crystal	space group	theory	result	lab value
MgV2Se4	Cm	r2SCAN+rVV10	calculated density 5.20 g/cm³; energy above the convex hull of competing phases 81 meV/atom; E_coh 4.27 eV atom⁻¹; Fermi-level density of states 0.44 per eV per atom	-
triclinic CuSnOF7	P-1, triclinic	r2SCAN+rVV10	calculated density 4.37 g/cm³; energy above the convex hull of competing phases 20 meV/atom; E_coh 3.67 eV atom⁻¹	-
monoclinic Co2Al2S5	Pc, monoclinic	r2SCAN+rVV10	calculated density 3.25 g/cm³; energy above the convex hull of competing phases 24 meV/atom; E_coh 4.56 eV atom⁻¹	-
Rh2P	Fm-3m	r²SCAN	calculated density 9.42 g/cm³; energy above the convex hull of competing phases -214 meV/atom; E_coh 5.60 eV atom⁻¹; Fermi-level density of states 0.30 per eV per atom	density 9.13 g/cm³ (cubic)
cubic Al3TiN4	P-43m, cubic	r²SCAN	calculated density 3.50 g/cm³; energy above the convex hull of competing phases 297 meV/atom; E_coh 5.74 eV atom⁻¹; Fermi-level density of states 0.54 per eV per atom	-
NaThFe4Si4	P4/mmm	r²SCAN	calculated density 6.13 g/cm³; E_coh 4.70 eV atom⁻¹; Fermi-level density of states 0.408 per eV per atom	-
monoclinic Ga5C	C2, monoclinic	r²SCAN	calculated density 5.68 g/cm³; energy above the convex hull of competing phases 29 meV/atom; E_coh 3.61 eV atom⁻¹; Fermi-level density of states 0.13 per eV per atom	-
cubic Ti3Mn2FeN	Fd-3m, cubic	GGA-PBEsol	calculated density 6.53 g/cm³; energy above the convex hull of competing phases 53 meV/atom; Fermi-level density of states 0.59 per eV per atom	-